DFT results

With DFT (PBEsol), we obtain for Sn4CuCo [R-3m] a DOS within ~0.2 eV of EF of 0.423 states/eV per atom, a VRH shear modulus G of 32.84 GPa, an E_Hill of 87.73 GPa, a single-crystal elastic constant C11 of 132.4 GPa, a single-crystal elastic constant C12 of 68.11 GPa and a single-crystal elastic constant C13 of 70.36 GPa. Calculations on a neutral S vacancy (site 1 of 4) in TiMo3S4Se4 [P3m1] (36-atom cell) with r2SCAN+D3(BJ) yield an avg. 1NN radial relaxation around the defect (+ outward, − inward) of 0.031 Å and a largest atomic shift in the host crystal of 0.132 Å. Calculations on the AlPt6Y2(001) surface [C2/m] (18.0 Å thick film) with hybrid DFT (HSE06) (remark: doubtful: it includes the strain energy of another functional's geometry) yield a surface energy γ of 0.85 J/m^2. With DFT (r2SCAN), we obtain for a zinc-on-indium substitution (Zn_In) (site 1 of 2) in Al5In2As7 [R3m] (1 out of 6) (remark: doubtful) a total magnetic moment per cell of 0.215 μ_B and a maximum local spin moment of 0.030 μ_B. With DFT (r2SCAN), we obtain for Hf2Zr5TaON7 [P1] (close pair) a lattice parameter along the a axis of 6.275 Å, a length of lattice vector b of 6.331 Å, a lattice constant c of 9.975 Å and a d_min(O–O) of 2.700 Å. With hybrid DFT (HSE06), we obtain for a neutral S vacancy (next to 1 Re and 2 Ta) in a sheet of TaMoReS6 (27-atom cell, from the pure elements) a defect formation energy of 2.76 eV. With DFT (r2SCAN), we obtain for ordered YAl0.5Ga0.5O3 [P2_1/c] a calculated band gap of 5.86 eV. Calculations on the Cu2LaF6(110) surface [C2/m] (3.7 Å thick film) with r2SCAN+D4 yield a surface energy γ of 0.40 J/m^2.